DFT results

## TiWNi4 in C2/m
PET-OMat-S (machine-learned potential) results
formation energy: -0.3 eV/atom

## AgInTe2 in R-3m
DFT-r2SCAN results
lattice constant a: 4.255 Å
lattice constant c: 20.83 Å

## MoSTe in P3m1, N substituting for S (site 4 of 4), 25% N
rVV10 results
lattice constant a: 3.360 Å
lattice constant c: 26.02 Å
mean distance from the doped site to its 3 nearest neighbours: 2.126 Å
change in volume per atom: -4.696 %

## ScSi₂NbTe₈ in Cm, monoclinic, neutral silicon monovacancy (V_{Si}) (next to 1 Nb and 3 Te), 36-atom host supercell
DFT-HSE06 results
remark: doubtful
net spin moment of the cell: 0.500 μB
largest spin moment on one atom: 0.325 μB

## ordered AlP₀.₆As₀.₄ in I4̄m2, tetragonal, neutral aluminum-on-phosphorus antisite (Al_{P}) (site 1 of 2), 50-atom host supercell
DFT-PBEsol results
net spin moment of the cell: 2 μB
largest spin moment on one atom: 0.236 μB

## AlBP₂ in P4̄m2, tetragonal
DFT-PBEsol results
lattice constant a: 3.469 Å
lattice constant c: 5.219 Å
density: 2.637 g/cm³
mean distance to the nearest neighbour: 2.110 Å
mean distance from P to its 4 nearest neighbours: 2.178 Å

## K₄SnI₆ in Pbam, orthorhombic
DFT-PBEsol results
volume: 40 Å³/atom

## CoNiB₂ in P2₁/m, monoclinic, (100) surface, d_slab = 11.1 Å
DFT-PBEsol results
mean distance to the nearest neighbour: 1.918 Å
distance between the film's outermost nuclei: 9.745 Å
shortest distance between two atoms: 1.702 Å

## MgHg₃ZnTe₅ in Imm2, orthorhombic
DFT-PBEsol results
lattice constant a: 4.543 Å
lattice constant b: 4.544 Å
lattice constant c: 31.92 Å
density: 6.701 g/cm³
mean distance to the nearest neighbour: 2.758 Å
shortest distance between two atoms: 2.667 Å

## SrCu₂O₃ in Pmmn, orthorhombic, (100) surface, d_slab = 3.9 Å
DFT-PBEsol results
surface energy: 1.0 J/m2

## Nb₆InPb in Pm3̄, cubic
MS2 results
density of states within about 0.4 eV of the Fermi level: 1.225 states/eV per atom

## CoPtNi in P3m1, (11-20) surface, 5.2 Å film
DFT-PBEsol results
work function: 4.9 eV

## KYF₂I₂ in R3m, rhombohedral, two-dimensional crystal, 1L
PBE+D3(BJ) results
mean distance to the nearest neighbour: 2.638 Å
height between the outermost atoms: 8.137 Å
lattice constant a: 4.076 Å

## KF, film with its surfaces parallel to the (110) planes, thickness: approx. 11 Å
DFT-PBEsol results
lattice constant a: 3.747 Å
lattice constant b: 5.299 Å
mean distance to the nearest neighbour: 2.573 Å
height between the outermost atoms: 9.253 Å

## InGa3Se4 in Cm, sheet, 2 layers
rev-vdW-DF2 results
mean electron effective mass: 0.14 m_e

## MoWTe4 in C2/m
rVV10 results
remark: doubtful
mean electron effective mass: 0.53 m_e

## MgPbO₂ in P4/nmm, tetragonal, (100) surface, d_slab = 6.0 Å
HSE06@PBE results
calculated band gap: 2.6 eV

## TiSe, film with its surfaces parallel to the (100) planes, thickness: approx. 10 Å
DFT-HSE06 results
calculated band gap: 0.0 eV

## LiI in Fm3̄m, cubic, (001) surface, d_slab = 11.8 Å
RPBE results
electron affinity: 1.3 eV
experimental value: LiI (Fm-3m): electron affinity = 1.4 eV

## K4PtNiH4 in P4/mmm, (110) surface, 11.4 Å film
DFT-PBEsol results
distance between the film's outermost nuclei: 8.645 Å
shortest distance between two atoms: 1.563 Å

## Cd₃SeTe₂ in Imm2, orthorhombic, (010) surface, d_slab = 13.5 Å
PBEsol+D3(BJ) results
electron affinity: 4.3 eV

## ZrTiCoSi₂ in I4̄m2, tetragonal
PET-OMat-S (machine-learned potential) results
formation energy: -0.7 eV/atom

## Pt₂Si in Pnma, orthorhombic, (010) surface, d_slab = 7.3 Å
WC results
surface energy: 1.9 J/m2

## BiSi₂NbO₈ in I4̄m2, tetragonal
DFT-PBE results
volume: 12 Å³/atom